Computed values

HSE run on monoclinic hafnium(IV) oxide, Ta–Sr defect pair (Ta_Hf–Sr_Hf), charge 0, spin 1/2, about C1 symmetry, nucleus: Hf with 7 O at 2.03 to 2.27 Å, 3.89 Å from the atom with the most spin (remark: the isotropic part lacks core polarization) finished: ¹⁷⁷Hf principal hyperfine coupling constant (smallest in magnitude) = 3.31 MHz, ¹⁷⁷Hf principal hyperfine coupling constant (middle by magnitude) = 3.40 MHz, ¹⁷⁷Hf HFC principal value Aii (greatest in magnitude) = 12.5 MHz
HSE06 ΔSCF on r²SCAN geometries run on hexagonal La2O3 (space group P-3m1), Si on La's site next to interstitial O, charge -1, on the O site with 4 La at 2.37 to 2.45 Å, atom: O with 1 Si at 1.68 Å and 3 La at 2.63 to 2.77 Å, 1.7 Å from the defect (remark: such values missed their lab check) finished: O 1s XPS chemical shift vs. the equivalent site in the defect-free crystal = 0.84 eV, ΔEB(O 1s) relative to the perfect-crystal O site average = 0.97 eV